DFT results

| compound | space group | system | theory | result |
|---|---|---|---|---|
| CrTiOCl7 | Imm2 | - | DFT (PBE) | calculated direct gap Eg^dir 0.87 eV |
| H₁₅Na₃Ta₆W₈ | I4/mmm, no. 139 | - | r2SCAN meta-GGA | net spin moment 0.0 μB per atom |
| Mg2NbN3 | C2/c | - | r2SCAN meta-GGA | density 4.91 g/cm3; ΔE vs. competing phases 32 meV/atom; E_coh 5.25 eV/atom |
| potassium aurate | Immm, no. 71 | compare: structure | PBEsol against the same structure | relative energy ΔE_PBEsol referenced to the lower-energy structure reported for the trial -4 meV/atom |
| CuFe₃O₆ | Cm, no. 8 | - | r2SCAN meta-GGA | density 5.08 g/cm3; ΔE vs. competing phases 56 meV/atom; E_coh 4.86 eV/atom |
| PdAl2S4 | I4/m | - | r²SCAN+rVV10 | enthalpy of formation -1.0 eV/atom |
| Br₇Rb | Cm, no. 8 | - | r²SCAN+rVV10 | enthalpy of formation -0.5 eV/atom |
| Mg₅Mn₂O₇ | I4/mmm, no. 139 | - | r²SCANh | r2SCANh band gap 3.38 eV; minimum direct gap minus fundamental gap from r2SCANh 0.45 eV |